Simulation summary

| Crystal | Case | Functional | Remark | Result |
|---|---|---|---|---|
| a free-standing (001) film of 6 cation layers cut from monoclinic (P21/c) ZrO2 | with 1 H2O taken up on each face per 27 Å² cell | r2SCAN+rVV10 | not checked against measurements | change from the bulk in the spacing between cation layers 1 and 2 (counted from the surface, mean of both faces) 0.9 %; change from the bulk in the spacing between cation layers 2 and 3 (counted from the surface, mean of both faces) 0.6 %; change from the bulk in the spacing between cation layers 3 and 4 (counted from the surface, mean of both faces) 0.7 % |
| freestanding (101)-oriented HfO2 thin film 8 cation layers thick, cut from the ferroelectric orthorhombic Pca2_1 phase | polar axis c, 1×2 cell, with 1 × (OH⁻ added on the positive face and H⁺ added on the negative face) per 73 Å² cell | r2SCAN+rVV10 | not checked against measurements | change from the bulk in the spacing between cation layers 1 and 2 (counted from the polarization's positive face) -16.4 %; change from the bulk in the spacing between cation layers 2 and 3 (counted from the polarization's positive face) 7.3 %; change from the bulk in the spacing between cation layers 3 and 4 (counted from the polarization's positive face) -0.3 %; change from the bulk in the spacing between cation layers 4 and 5 (counted from the polarization's positive face) 0.6 %; change from the bulk in the spacing between cation layers 5 and 6 (counted from the polarization's positive face) 0.0 %; change from the bulk in the spacing between cation layers 6 and 7 (counted from the polarization's positive face) 6.4 % |